DFT results

O vacancy with added F near the amorphous HfO2/amorphous In2O3 interface, 0.0 Å into the amorphous HfO2 from interface 1 by DFT-r2SCAN (remark: one site in one model; a lower structure may be missing; not checked against measurements) => fluorine binding energy with respect to interstitial F 5.1 Å into amorphous HfO2 (positive = bound), Fermi level at the valence-band maximum of amorphous In2O3 2.44 eV, F binding energy relative to interstitial F 5.1 Å into a-HfO2, positive if bound, E_F at midgap of a-In2O3 2.44 eV, E_B, positive when bound, relative to interstitial F 5.1 Å deep in amorphous HfO2, E_F = E_CBM of amorphous In2O3 2.44 eV
alpha-quartz silica, F_O-Mg_Si pair, charge 0, spin 1/2, about C1 symmetry, nucleus: Mg with 3 O at 1.82 to 1.99 Å and 1 F at 1.95 Å, part of the defect, 1.99 Å from the atom with the most spin by DFT-HSE06 (remark: HSE06, which gave the structure, may spread the hole too far; the isotropic part lacks core polarization) => ²⁵Mg HFC principal component A_ii (smallest in magnitude) 2.62 MHz, intermediate-magnitude principal value of the ²⁵Mg hyperfine tensor 3.44 MHz, ²⁵Mg HFC principal component A_ii (largest in magnitude) 3.55 MHz
substrate-free Hf0.5Zr0.5O2 film 6 cation layers thick, cut parallel to the (100) plane of the antipolar Pbca crystal, indexed on a 10.0 × 5.2 × 5.1 Å cell, Hf and Zr in alternate planes, with 1 × (O replaced by 2 F) on each face per 27 Å² cell by r2SCAN+rVV10 (remark: not checked against measurements) => effective co-ordination number of cation layer 1, counting inwards from each face and averaging the two 5.8, effective co-ordination number of cation layer 2, counting inwards from each face and averaging the two 6.8, effective co-ordination number of cation layer 3, counting inwards from each face and averaging the two 6.9
amorphous In-Zn oxide (In:Zn = 1:1), H atom (neighbours Zn at 1.71 Å (which has 3 O), Zn at 1.77 Å (4 O); nearest O at 2.44 and 2.63 Å) with the most spin in its sphere at an O vacancy holding two H (charge +1; as two H on metals; the missing O was bonded to 2 In and 1 Zn; nearest metals Zn at 1.8 Å, In at 2.1 Å, In at 2.2 Å, In at 3.2 Å and In at 3.4 Å) by HSE06 on r2SCAN geometries (remark: a learned potential made the glass; the structure isn't a minimum in HSE06; this form is never the stable one in HSE06) => ¹H a_iso 694 MHz, smallest-magnitude eigenvalue of the ¹H hyperfine matrix 691 MHz, ¹H A-tensor principal value (middle by absolute value) 694 MHz, principal ¹H hyperfine coupling constant of greatest magnitude 697 MHz
InGaZnO4 quenched into the amorphous state at 270 K ps⁻¹, O atom (bonded to 1 In and 3 Zn; 3.07 Å from the defect) at an O vacancy holding two H (charge +2; as one H on metal and a hydroxyl; the missing O was bonded to 2 In and 1 Ga; nearest metals Ga at 1.8 Å, In at 2.4 Å, Zn at 2.9 Å, In at 3.0 Å and In at 3.7 Å) by DFT-r2SCAN (remark: not checked against measurements; a learned potential made the glass; without the cell's charged background, about 0.2 eV higher per unit of positive charge; with the core hole its sign may differ) => initial-state O 1s binding energy relative to the average for oxygen in the defect-free film -0.09 eV, initial-state chemical shift of the O 1s XPS binding energy from the same atom's defect-free value -0.04 eV
amorphous In-Ga-Zn oxide (In:Ga:Zn = 5:1:6), O atom (bonded to 3 In and 1 Zn at 2.01 to 2.38 Å), defect-free, quenched sample 1 by HSE06 on r2SCAN geometries (remark: such values missed their lab check; a learned potential made the glass) => C_Q(¹⁷O) 4.42 MHz
amorphous In-Ga-Zn oxide (In:Ga:Zn = 2:2:1), Zn atom (bonded to 4 O; 3.38 Å from the defect) at interstitial H (charge +1; as a hydroxyl; nearest metals Zn at 2.3 Å, Zn at 2.5 Å, In at 2.7 Å, Ga at 2.9 Å and Ga at 3.0 Å) by LAK on r2SCAN geometries (remark: such values missed their lab check; a learned potential made the glass; includes a lasting rearrangement of the glass) => ⁶⁷Zn quadrupole coupling constant (C_Q) 18.0 MHz
the reaction RhCl* → Rh* + Cl* on Al/Rh-terminated RhAl(110) by optB88-vdW//rev-vdW-DF2 (remark: this method puts whole depositions too far uphill) => energy change of the surface reaction, each species adsorbed on its own -0.09 eV
pristine RuAl (110) facet, surface Ru atom (bonded to 6 Al and 4 Ru, and to F of the adsorbate; level with the adsorbate-free surface's top heavy atom) beside adsorbed atomic F, coverage 1.00 per nm² by RPBE ΔSCF on r2SCAN+rVV10 geometries (remark: its lab check passed, but had no case like this) => binding energy offset of the ruthenium 3d5/2 photoemission peak from the substrate's own peak -0.15 eV
gas-phase reaction NiCl2(tmeda) → NiCl(tmeda) + Cl, tmeda: tetramethylethylenediamine by PBE0-D3(BJ) => r(Ni-Cl), leaving ligand, reactant geometry 2.202 Å, total Wiberg-Mayer bond order to the leaving ligand 0.42, relaxed force constant of the cleaved bond, before cleavage 150 N/m, q_Bader(leaving ligand) in the reactant -0.69 e, unrelaxed electronic dissociation energy 446 kJ mol⁻¹
rs-Al0.75Sc0.25N with 2.08 cation% Lu, stress-free, one quasi-random Al35Sc12LuN48 cell by HSE06 on r2SCAN+rVV10 geometries (remark: this method missed its lab check) => theoretical band gap (counting any defect levels) 2.7 eV
Se vacancy near the interface of amorphous HfO2 on monolayer WSe2, 1.6 Å into the monolayer WSe2 from interface 1 by HISS (remark: one site in one model; the same calculation in HSE06 missed its lab check) => defect level (0/-1) above the valence band edge of monolayer WSe2 1.04 eV, defect level (-1/-2) above the valence band edge of monolayer WSe2 1.73 eV
gaseous SeOF2, name: difluorooxoselenium by ωB97X-D3(BJ) => Se–O interatomic distance 1.573 Å, Se(center)–F(ligand) distance 1.731 Å, θ(F–Se–F) 92 degrees, F–Se–O angle 104 degrees
wurtzite Al0.67Sc0.33N with Ga on 8.33% of the cation sites, stress-free, one quasi-random Al28Sc16Ga4N48 cell by DFT (LDA) => lattice constant a 3.248 Å, cell parameter c 4.951 Å
h-boron nitride (space group P6_3/mmc, no. 194), V_N center, at the measured lattice, charge -1 by DFT-r2SCAN (remark: the vacancy's electrons may be shared out unevenly) => Bader charge on a single B atom at 1.1 Å from the defect centre 1.17 e, Bader charge on a single B atom at 1.3 Å from the defect centre 1.33 e, Bader charge on a single B atom at 1.4 Å from the defect centre 1.34 e, ⟨q_Bader⟩ over 4 N atoms at 2.4 Å from the defect centre -2.20 e, ⟨q_Bader⟩ over 2 N atoms at 2.5 Å from the defect centre -2.23 e, Bader charge on a single B atom at 2.8 Å from the defect centre 2.20 e
amorphous indium zinc oxide (1:5 In:Zn) with one O replaced by N, at an O site originally bonded to Zn at 1.95 Å, Zn at 1.96 Å, Zn at 1.96 Å, Zn at 2.01 Å by HISS (remark: a learned potential made the glass; not checked against measurements, and a related check on crystals missed; a single hole may be bound too weakly; one site in one model) => U_eff -0.35 eV